First-principles data

[RPBE on rescaled rev-vdW-DF2 geometries] Pd substituted for one Si atom in the top plane of the Si-terminated hexagonal MoSi2(10-11) surface (remark: the same calculation in rev-vdW-DF2 missed its lab check on pure metals): substitution energy (Pd taken from solid Pd, Si returned to solid Si) = 0.29 eV, segregation energy (from the like site 4.5 Å deep, negative if this site is favored) = -1.10 eV
[RPBE on rescaled rev-vdW-DF2 geometries] Nb in place of one Ni atom 4.4 Å below the Ni-terminated δ-Ni2Si(100) surface, axes b < a < c (remark: the same calculation in rev-vdW-DF2 missed its lab check on pure metals; the clean slab may be magnetic): substitution energy (Nb taken from solid Nb, Ni returned to ferromagnetic solid Ni) = 0.75 eV
[RPBE on rescaled rev-vdW-DF2 geometries] Pt(111) with one top-layer Pt atom replaced by Ir (remark: the same calculation in rev-vdW-DF2 missed its lab check on pure metals): substitution energy (Ir taken from solid Ir, Pt returned to solid Pt) = 0.64 eV, segregation energy (from the like site 4.6 Å deep, negative if this site is favored) = 0.43 eV
[r2SCAN+rVV10 on rescaled rev-vdW-DF2 geometries] Br in place of one Si atom 3.8 Å below the Co/Si-terminated CoSi2(110) surface (remark: the same calculation in rev-vdW-DF2 missed its lab check on pure metals): substitution energy (Br taken from gaseous HBr minus ½ H2, Si returned to solid Si) = 3.70 eV